First-principles data

According to PET-OMat-S (machine-learned potential), Fe3CoNi2Zn2N2 (space group Fmmm) (remark: doubtful: the cell and its end members may not have kept one structure) has a ΔH_mix relative to Fe2NiZnN (P4/mmm) and Co2NiZnN (P4/mmm) of 1.034 meV per atom.